Computed values

- Ta2Se(001) surface (P4/nmm, No. 129), top layer Se, then Ta: r2SCAN+rVV10 surface energy 0.27 J/m2
- K2SnBi(010) surface (Pbcm, No. 57), top layer K, then Bi: r2SCAN+rVV10 surface energy 0.39 J/m2